Computed values

At the PBE level, TiMo3N4 (P-6m2) shows a DOS within ~0.2 eV of E_F of 0.458 states/eV per atom.
According to PBE, tetragonal ZrTi2N2O (I4mm, #107) (+1% biaxial strain in the (100) plane) has a DOS within ~0.2 eV of E_F of 0.528 states/eV per atom.
According to vdW-DF-cx, monoclinic HfMoN2 (C2/m, #12) has a DOS within ~0.2 eV of E_F of 0.238 states/eV per atom.
According to PBE, RuWO5 (I4mm) (+1.5% shear strain between [100] and [001]) has a DOS within ~0.2 eV of E_F of 0.718 states/eV per atom and a largest local spin magnetic moment μ_spin of 0.004 μ_B.
At the RPBE level, ε-Cu3Sn (Pmmn, #59) (+0.75% biaxial strain in the (001) plane) shows a DOS within ~0.2 eV of E_F of 0.254 states/eV per atom.
According to LDA, hexagonal PtSSe (P63mc, #186) has a DOS within ~0.2 eV of E_F of 0.569 states/eV per atom.
According to PBE, tetragonal Fe2Co2PtNi (P4mm, #99) (+1.2% biaxial strain in the (001) plane) (remark: doubtful: the k-mesh, or the interpolation on it, may be too coarse) has a DOS within ~0.2 eV of E_F of 0.714 states/eV per atom and a spin polarization near E_F of -54.55 %.
At the LDA (VWN) level, cubic LaH3 (-1% uniaxial strain along [110]) (remark: doubtful) shows a DOS within ~0.2 eV of E_F of 0.036 states/eV per atom.